Computed values

| Formula | System | Method | Remark | Result |
|---|---|---|---|---|
| SiO$_2$/Si$_{0.75}$Ge$_{0.25}$(001) strained to Si | Si dangling bond (backed by two Si and one Ge, a model of the Pb1 centre) with Sb in place of the Si near the interface, d$_{int}$ = 1.0 Å (in Si$_{0.75}$Ge$_{0.25}$, from interface #1) | HSE06 | one site in one model; not checked against measurements | passivation reaction energy (negative if exothermic) exchanging atoms with rhombohedral Sb and Si (Fermi level at mid-gap of Si0.75Ge0.25) -0.74 eV |
| Si dangling bond (backed by two C and one N) with Sb substituted for the Si, near the interface of nitrided SiO$_2$ on 4H-SiC(11$\bar{2}$0) | 0.7 Å from interface 2, 4H-SiC side | HISS | one site in one model; not checked against measurements | passivation reaction energy (negative if exothermic) exchanging atoms with rhombohedral Sb and Si (Fermi level at mid-gap of 4H-SiC) 0.43 eV |
| Si dangling bond (backed by two Si and one Ge) with Sb in place of the Si near the interface of SiO2 on Si0.5Ge0.5(001) strained to Si | d$_{int}$ = 0.8 Å (in Si$_{0.5}$Ge$_{0.5}$, from interface #2) | HISS | one site in one model; not checked against measurements | passivation reaction energy (negative if exothermic) exchanging atoms with rhombohedral Sb and Si (Fermi level at mid-gap of Si0.5Ge0.5) -1.15 eV |